Q: What does r²SCAN+rVV10 with HSE06 band edges give for a Fm-3m Ca (100)/I41/a BaWO4 (001) Schottky contact (remark: this method failed a lab check: a barrier's change between two metals on one substrate)?
A: The electron barrier is 0.65 eV and the hole barrier is 5.56 eV.

Task: estimate the r²SCAN+rVV10 with HSE06 band edges result for a P63/mmc NiAs (10-10)/P-4m2 InGaAs2 (100) [zincblende (110)] Schottky contact (remark: this method failed a lab check: a barrier's change between two metals on one substrate).
Answer: electron barrier 0.09 eV and hole barrier 0.47 eV

Q: What does r²SCAN with HSE06 band edges give for a NbB2 contact to CdZnTe2 (001) (remark: this method failed a lab check: a barrier's change between two contacts on one III–V crystal; this method failed a lab check: a barrier's change between two nitrides or other such compounds on Si or Ge)?
A: The electron barrier is 0.76 eV and the hole barrier is 0.72 eV.

Q: What does r²SCAN+rVV10 with HSE06 band edges give for a Pm-3n Mo3Ge (111)/P-3m1 Pd3P2S8 (0001) Schottky contact (remark: this method failed a lab check: a barrier's change between two metals on one substrate)?
A: The electron barrier is 1.43 eV and the hole barrier is 1.09 eV.

Task: estimate the r²SCAN with HSE06 band edges result for a HfIr3 contact to O-terminated diamond (001) (remark: this method failed its lab check).
Answer: electron barrier 3.11 eV and hole barrier 2.19 eV

Task: estimate the r²SCAN with HSE06 band edges result for a ZrNi contact to SiGe (110) (remark: this method failed its lab check).
Answer: electron barrier 0.51 eV and hole barrier 0.52 eV

Q: What does r²SCAN+rVV10 with HSE06 band edges give for the Cu (100)–1L ZrS3 interface (remark: the sheet didn't stay whole; this method failed a lab check: a barrier's change between two contacts, against spectra)?
A: The electron barrier is 0.333 eV and the hole barrier is 1.69 eV.

Task: estimate the HSE06 hybrid DFT result for ZrSi2(010)/Si(001) contact with Ge dopant atoms on interfacial Si sites (1.69×10¹⁴ per cm²) (remark: an idealized interface; the same calculation in r2SCAN failed its lab check).
Answer: electron barrier 0.37 eV and hole barrier 0.78 eV

Task: estimate the r²SCAN with hybrid band edges result for an In0.7Ti0.3ON0.43 gate dielectric on 4H-SiC (remark: a learned potential made the glass; this method failed a lab check: barrier for electrons).
Answer: electron barrier -1.673 eV

Q: What does r²SCAN with HSE06 band edges give for an YSb contact to InGaP2 (110) (remark: this method failed a lab check: a barrier's change between two contacts on one III–V crystal; this method failed a lab check: a barrier's change between two nitrides or other such compounds on Si or Ge)?
A: The electron barrier is 0.94 eV and the hole barrier is 0.79 eV.

Q: What does r²SCAN+rVV10 with HSE06 band edges give for Fm-3m Au(111) on I-42d AgGaSe2(103) (remark: this method failed a lab check: a barrier's change between two metals on one substrate)?
A: The electron barrier is 0.52 eV and the hole barrier is 0.86 eV.

Task: estimate the r²SCAN with hybrid band edges result for amorphous Y0.9Sc0.1O1.5 on 4H-SiC (remark: a learned potential made the glass; this method failed a lab check: barrier for electrons).
Answer: electron barrier 0.103 eV

Q: What does r²SCAN with hybrid band edges give for amorphous MgSiO3 on 4H-SiC (remark: a learned potential made the glass; this method failed a lab check: barrier for electrons)?
A: The electron barrier is 1.909 eV.

Q: What does r²SCAN with HSE06 band edges give for a NbN contact to SiGe (001) (remark: this method failed its lab check)?
A: The electron barrier is 1.03 eV and the hole barrier is 0.00 eV.

Task: estimate the r²SCAN+rVV10 with HSE06 band edges result for P21/m Ta2Se3(10-1) on Fd-3m Mg2GeO4(110) (remark: this method failed a lab check: a barrier's change between two metals on one substrate).
Answer: electron barrier 1.12 eV and hole barrier 4.13 eV

Q: What does r²SCAN+rVV10 with HSE06 band edges give for a Pmmn Cu3Al (001)/P41212 TeO2 (101) Schottky contact (remark: this method failed a lab check: a barrier's change between two metals on one substrate)?
A: The electron barrier is 1.32 eV and the hole barrier is 2.80 eV.

Q: What does r²SCAN with hybrid band edges give for a Hf0.6La0.4O1.8 gate dielectric on 1L MoTe2 (remark: a learned potential made the glass; this method failed its lab check)?
A: The electron barrier is 2.554 eV and the hole barrier is 1.907 eV.

Q: What does r²SCAN with HSE06 band edges give for ScRh on AlAs(001) (remark: this method failed its lab check)?
A: The electron barrier is 0.91 eV and the hole barrier is 1.08 eV.

Q: What does r²SCAN with HSE06 band edges give for a TaSn2 contact to Ge (110) (remark: this method failed its lab check)?
A: The electron barrier is 0.59 eV and the hole barrier is 0.06 eV.

Task: estimate the r²SCAN with HSE06 band edges result for a HfOs contact to SiGe (001) (remark: this method failed its lab check).
Answer: electron barrier 0.61 eV and hole barrier 0.42 eV

Task: estimate the r²SCAN with HSE06 band edges result for MgLa on 4H-SiC(0001) (remark: this method failed its lab check).
Answer: electron barrier 1.31 eV and hole barrier 1.83 eV

Q: What does r²SCAN+rVV10 with HSE06 band edges give for a Pm-3n Nb3Pt (100)/Ia-3d Y3Al5O12 (100) Schottky contact (remark: this method failed a lab check: a barrier's change between two metals on one substrate)?
A: The electron barrier is 1.76 eV and the hole barrier is 4.49 eV.

Task: estimate the r²SCAN+rVV10 with HSE06 band edges result for Im-3m Cr(100) on Fd-3m ZnGa2O4(100) (remark: this method failed a lab check: a barrier's change between two metals on one substrate).
Answer: electron barrier 0.71 eV and hole barrier 3.71 eV

Q: What does r²SCAN with HSE06 band edges give for a GdB2 contact to AlN (000-1) (remark: this method failed its lab check; 4f levels left out)?
A: The electron barrier is 2.32 eV and the hole barrier is 3.28 eV.